{"formula": "K4WO5", "sg": "I4", "xc": "DFT (PBEsol)", "calculated smallest direct gap [eV]": 3.417}
{"formula": "K2FeO2F4", "sg": "C2/m, monoclinic", "xc": "HSE06 hybrid DFT", "calculated smallest direct gap [eV]": 2.751}
{"formula": "Sr2LiCuP2", "sg": "Pmm2, orthorhombic", "xc": "HSE06 hybrid DFT", "calculated smallest direct gap [eV]": 0.597}
{"formula": "Al4Se4TeS", "sg": "Pmm2, orthorhombic", "case": "+1.5% biaxial strain in the (100) plane", "xc": "mBJ", "calculated smallest direct gap [eV]": 3.195}
{"formula": "Ag2AlGaS4", "sg": "I-42m", "xc": "r2SCAN meta-GGA", "calculated smallest direct gap [eV]": 1.548}
{"formula": "HfPtS3Te", "sg": "P3m1, trigonal", "case": "+4.5% uniaxial strain along [0001], other dimensions held", "xc": "DFT-LDA", "remark": "doubtful: the gap is so narrow that the bands may be crossed or inverted", "calculated smallest direct gap [eV]": 0.717}
{"formula": "B4SbAsP2", "sg": "Pm, monoclinic", "case": "+1.5% shear strain between [010] and [001]", "xc": "HSE06 hybrid DFT", "calculated smallest direct gap [eV]": 1.272, "hole mass (harmonic mean over directions) [m_e]": 0.322, "energy relative to the unstrained cell [meV/atom]": 1.073, "shear stress [GPa]": 1.701}
{"formula": "Cs2Rb2KCuSb2", "sg": "R-3m", "case": "-2% biaxial strain in the (10-10) plane", "xc": "evGW0@r²SCAN", "calculated smallest direct gap [eV]": 1.931}
{"formula": "MgZn6Te7", "sg": "R3m, rhombohedral", "case": "+2.25% biaxial strain in the (11-20) plane", "xc": "HSE06 hybrid DFT", "calculated smallest direct gap [eV]": 1.985}
{"formula": "ScInPbBr6", "sg": "P312, trigonal", "xc": "DFT-LDA", "calculated smallest direct gap [eV]": 2.372}
{"formula": "C17H15NO4", "sg": "P1, triclinic", "case": "+1% biaxial strain in the (001) plane", "xc": "HSE06+D3(BJ)", "calculated smallest direct gap [eV]": 3.386}
{"formula": "ZrSn2S4Se2", "sg": "Cm, monoclinic", "case": "+0.8% uniaxial strain along [010]", "xc": "HSE06+D3", "calculated smallest direct gap [eV]": 1.885, "hole mass (harmonic mean over directions) [m_e]": 0.447, "energy relative to the unstrained cell [meV/atom]": 0.546, "uniaxial stress, positive in tension [GPa]": 0.919}
{"formula": "PbCdSn2SeS3", "sg": "Cm", "xc": "HSE06 hybrid DFT", "calculated smallest direct gap [eV]": 1.033}
{"formula": "Pb3CdTe4", "sg": "P-43m, cubic", "xc": "HSE06 hybrid DFT", "calculated smallest direct gap [eV]": 1.313}
{"formula": "InGaB2As4", "sg": "Cm", "case": "at 2.5 GPa", "xc": "HSE06 hybrid DFT", "calculated smallest direct gap [eV]": 0.928, "median energy of the optical transitions [eV]": 4.934}
{"formula": "In2W3O12", "sg": "Pbcn", "xc": "WC", "calculated smallest direct gap [eV]": 4.264}